DFT results

Task: estimate the r2SCAN+rVV10 result for Sn₅Te₄S in R3m.
Answer: bulk modulus 34.8 GPa

Task: estimate the DFT-r2SCAN result for Ta3Mo2Au in P4/mmm.
Answer: imaginary dielectric function ε2 (interband only) at 3 eV 19 and imaginary dielectric function ε2 (interband only) at 5 eV 15

Q: What does r2SCAN+U shifted to the HSE06 gap give for BeFeGe₂O₆ in C2/c?
A: The principal index of refraction at λ = 589 nm with vibration direction 24° from c is 1.81, the refractive index at 589 nm for light polarized at 46° to a is 1.82 and the b-axis refractive index at 589 nm is 1.83.

Task: estimate the DFT-r2SCAN result for CaRuAsF in P4/nmm.
Answer: average net Bader charge per Ca atom 1.60 e, average net Bader charge per Ru atom -0.24 e, average net Bader charge per As atom -0.49 e and average net Bader charge per F atom -0.87 e

Task: estimate the r2SCAN+rVV10 result for V(SH)S in P2₁/m.
Answer: calculated minimum direct band gap 0.85 eV

Task: estimate the DFT-r2SCAN result for LaPt₄In in F4̄3m.
Answer: n(La 5d) per atom summed over filled states 2.3, occupied La 5d band centre relative to EF -3.67 eV, n(La 4f) per atom summed over filled states 0.3, occupied La 4f band centre relative to EF -2.29 eV, n(Pt 5d) per atom summed over filled states 8.9 and occupied Pt 5d band centre relative to EF -3.42 eV

Q: What does DFT-r2SCAN give for ScZr2Co3 in P4/mmm?
A: The electronic density of states at the Fermi level N(EF) is 0.43 per eV per atom.

Q: What does DFT-r2SCAN give for Y2CO in C2/c?
A: The n(Y 4d) per atom summed over filled states is 1.7, the occupied Y 4d band centre relative to EF is -2.71 eV, the n(C 2p) per atom summed over filled states is 3.4, the occupied C 2p band centre relative to EF is -1.20 eV, the n(O 2p) per atom summed over filled states is 4.9 and the occupied O 2p band centre relative to EF is -4.60 eV.

Q: What does DFT-r2SCAN give for Y4Ir2Cu in R-3m?
A: The imaginary dielectric function ε2 (interband only) at 3 eV is 9.1 and the imaginary dielectric function ε2 (interband only) at 5 eV is 11.

Q: What does r2SCAN with spin–orbit coupling give for YBi(PO₄)₂ in I4̄m2?
A: The spin splitting ΔEVB is 0.00 meV and the spin-orbit-induced spin splitting in the conduction band is 100 meV.

Task: estimate the DFT-r2SCAN result for Ti₂MnNiPt₂Al₂ in P4̄m2.
Answer: n(Ti 3d) per atom summed over filled states 2.9, occupied Ti 3d band centre relative to EF -3.00 eV, n(Mn 3d) per atom summed over filled states 6.1, occupied Mn 3d band centre relative to EF -1.65 eV, n(Ni 3d) per atom summed over filled states 8.9 and occupied Ni 3d band centre relative to EF -2.08 eV

Task: estimate the DFT-r2SCAN result for Sc₄BBr₃Cl₂ in C2/m.
Answer: main component Vzz of the EFG tensor at B -0.23 ×10²¹ V/m², B-site field-gradient asymmetry parameter 0.24, absolute value of eQV_zz/h at the boron nucleus 0.223 MHz, highest nuclear quadrupole resonance frequency of boron 0.113 MHz, main component Vzz of the EFG tensor at Cl -0.86 ×10²¹ V/m² and Cl-site field-gradient asymmetry parameter 0.40